- CaMgY2 in P4/mmm, (110) surface, 7.9 Å film: GGA-PBEsol average DOS within approximately ±0.2 eV of the Fermi level 1.534 states/eV per atom
- In4AlN3P2 in R3m: GGA-PBEsol average DOS within approximately ±0.2 eV of the Fermi level 0.070 states/eV per atom
- Ta4Pt in I4/m: LDA average DOS within approximately ±0.2 eV of the Fermi level 0.765 states/eV per atom
- Ca3Pd2Sn3 in C2/m, (010) slab, 6.9 Å thick layer: r²SCAN average DOS within approximately ±0.2 eV of the Fermi level 0.520 states/eV per atom
- Pt2Al in Pnma, (100) slab, 8.1 Å thick layer: r2SCAN+SOC average DOS within approximately ±0.2 eV of the Fermi level 0.416 states/eV per atom
- MoNi2Al in P4/mmm, (110) surface, 5.7 Å film: r2SCAN+rVV10 average DOS within approximately ±0.2 eV of the Fermi level 0.766 states/eV per atom
- VNbO4 in C2/m, (001) slab, 12.5 Å thick layer: GAM average DOS within approximately ±0.2 eV of the Fermi level 0.572 states/eV per atom, spin polarization near E_F 100 %, largest on-site spin moment 1.901 μ_B
- CaNi2Ga in P63/mmc: HSE average DOS within approximately ±0.2 eV of the Fermi level 0.462 states/eV per atom
- TiMo2Ga2 in P4/mbm, (100) slab, 16.7 Å thick layer: GGA-PBEsol average DOS within approximately ±0.2 eV of the Fermi level 0.658 states/eV per atom
- Pt4Ni3Ga in I4/mmm, (100) slab, 7.7 Å thick layer: HSE12s (remark: doubtful: the cells may be in different spin or electronic states, so their differences needn't come from the stated change) average DOS within approximately ±0.2 eV of the Fermi level 0.336 states/eV per atom, spin polarization near E_F -24.01 %, largest on-site spin moment 1.664 μ_B
- TaMoSi, (010) film, about 12 Å thick ({100} on the underlying tetragonal axes), with V for the outermost Ta: HSE average DOS within approximately ±0.2 eV of the Fermi level 0.434 states/eV per atom, spin polarization near E_F 3.82 %, largest on-site spin moment 1.922 μ_B
- Co3Pt4Ni2, (100) film, about 8 Å thick (on the ordered crystal's own axes), with Pd for the outermost Pt: GGA-PBEsol average DOS within approximately ±0.2 eV of the Fermi level 1.184 states/eV per atom, spin polarization near E_F -63.18 %, largest on-site spin moment 2.039 μ_B
- CuAl3 in R-3m, (11-20) slab, 4.2 Å thick layer: optB86b-vdW average DOS within approximately ±0.2 eV of the Fermi level 0.424 states/eV per atom
- Sc4IrCo2 in R-3m, (10-11) slab, 11.2 Å thick layer: optPBE-vdW average DOS within approximately ±0.2 eV of the Fermi level 0.798 states/eV per atom
- Sc3CP in Cmcm, (110) slab, 6.6 Å thick layer: HSE average DOS within approximately ±0.2 eV of the Fermi level 0.418 states/eV per atom
- Zr2Co2Al in P4/mbm, (100) slab, 6.9 Å thick layer: r2SCAN+rVV10 average DOS within approximately ±0.2 eV of the Fermi level 0.750 states/eV per atom